{"compound": "indium gallium zinc oxide", "space_group": "R3m", "system": "Au_i defect", "method": "HSE06 hybrid DFT", "remark": "a lower state may be missing; the guest may have taken a host atom's site; spin-orbit coupling matters here, and is left out; less sure for a partly filled d or f shell; the host's gap may be too narrow; this method missed its lab check", "charge-state transition level (+3/+1) referenced to the VBM [eV]": 0.94, "charge-state transition level (+3/+1) under the CBM [eV]": 2.10}